Calculated properties

gaseous InH3(NMe3), name: trihydrido(trimethylamine)indium by binary-encounter-Bethe (BEB) theory on G0W0 levels//ωB97X-D3(BJ) (remark: not checked against measurements) => total electron-impact ionization cross section at 70 eV 17.0 Å², total electron-impact ionization cross section at 100 eV 16.5 Å², total electron-impact ionization cross section at 200 eV 13.3 Å², total electron-impact ionization cross section at 500 eV 7.91 Å², total electron-impact ionization cross section at 1000 eV 4.84 Å²
[Fe(C6H6NO6)(H2O)2] in water, distorted octahedral, sextet, ligand bound by 1 amine N and 3 carboxyl O; ligand, in any protonation state: nitrilotriacetate by B3LYP-D4/C-PCM with no outer waters => length of the O–H bond to the most positive H atom 0.973 Å, zero-point vibrational energy 475.7 kJ mol⁻¹, Fe coordination number 6